Simulation summary

Compound, Case, Theory, Calculated bandgap energy [eV], measured
orthorhombic germanium monosulfide, +1% (100) biaxial strain, PBE0, 2.64, unstrained GeS (Pnma): band gap 1.8 eV (300 K)